{"compound": "ramsdellite MnO2", "space_group": "Pnma", "system": "(100) surface", "method": "the study of adsorption in HSE06+D4 (starting from r2SCAN's structures)", "adsorption energy E_ads of H2O calculated using HSE06 with the D4 dispersion correction [eV]": -1.13, "adsorption energy E_ads of NH3 calculated using HSE06 with the D4 dispersion correction [eV]": -1.59, "E_ads(H2O) − E_ads(NH3) (HSE06+D4) [eV]": 0.45}
{"compound": "Mo2O7Sr", "space_group": "P-1, triclinic", "system": "(001) face", "method": "the study of adsorption in HSE06+D4 (starting from r2SCAN's structures)", "adsorption energy E_ads of H2O calculated using HSE06 with the D4 dispersion correction [eV]": -1.05, "adsorption energy E_ads of NH3 calculated using HSE06 with the D4 dispersion correction [eV]": -1.45, "E_ads(H2O) − E_ads(NH3) (HSE06+D4) [eV]": 0.40}
{"compound": "B2CaGeO6", "space_group": "R-3, rhombohedral", "system": "(10-14) face", "method": "the study of adsorption in HSE06+D4 (starting from r2SCAN's structures)", "adsorption energy E_ads of H2O calculated using HSE06 with the D4 dispersion correction [eV]": -1.02}
{"compound": "Cs2SnTe4Zr", "space_group": "P2/c, monoclinic", "system": "(10-1) face, slab: large", "method": "the study of adsorption in HSE06+D4 (starting from r2SCAN+rVV10's structures)", "adsorption energy E_ads of H2O calculated using HSE06 with the D4 dispersion correction [eV]": -0.80}
{"compound": "AgCl6CuRe", "space_group": "P21, monoclinic", "system": "(001) face, slab: large", "method": "the study of adsorption in HSE06+D4 (starting from r2SCAN+rVV10's structures)", "adsorption energy E_ads of H2O calculated using HSE06 with the D4 dispersion correction [eV]": -0.50}
{"compound": "Dy5Mo(BO3)6", "space_group": "P-1", "system": "(11-1) surface", "method": "the study of adsorption in HSE06+D4 (starting from r2SCAN's structures)", "adsorption energy E_ads of H2O calculated using HSE06 with the D4 dispersion correction [eV]": -1.37}
{"compound": "wurtzite CoO", "space_group": "P63mc, hexagonal", "system": "(10-10) face", "method": "the study of adsorption in HSE06+D4 (starting from r2SCAN's structures)", "adsorption energy E_ads of H2O calculated using HSE06 with the D4 dispersion correction [eV]": -1.31, "adsorption energy E_ads of NH3 calculated using HSE06 with the D4 dispersion correction [eV]": -1.47, "E_ads(H2O) − E_ads(NH3) (HSE06+D4) [eV]": 0.15}
{"compound": "CeO6Ra2Ru", "space_group": "Fm-3m, cubic", "system": "(111) face", "method": "the study of adsorption in HSE06+D4 (starting from r2SCAN's structures)", "adsorption energy E_ads of H2O calculated using HSE06 with the D4 dispersion correction [eV]": -1.15}
{"compound": "Cu2Ni4O12Te3", "space_group": "P21212, orthorhombic", "system": "(100) face", "method": "the study of adsorption in HSE06+D4 (starting from r2SCAN's structures)", "adsorption energy E_ads of H2O calculated using HSE06 with the D4 dispersion correction [eV]": -0.54}